Simulation summary

r2SCAN predicts that LuNi2Be3 (P6/mmm, #191) has a R at λ = 450 nm of 47 %, a R at λ = 550 nm of 54 %, a R at λ = 633 nm of 58 % and a R at λ = 650 nm of 60 %.
r2SCAN predicts that Sr2Ag12Al5 (R-3m, #166) has a R at λ = 450 nm of 64 %, a R at λ = 550 nm of 71 %, a R at λ = 633 nm of 76 % and a R at λ = 650 nm of 76 %.
r2SCAN gives Sr6PdAg5 (Cmmm, #65) a R at λ = 450 nm of 49 %, a R at λ = 550 nm of 52 %, a R at λ = 633 nm of 45 % and a R at λ = 650 nm of 44 %.
r2SCAN gives Sr2Ni5Ge4 (Fmmm, #69) a R at λ = 450 nm of 42 %, a R at λ = 550 nm of 48 %, a R at λ = 633 nm of 47 % and a R at λ = 650 nm of 48 %.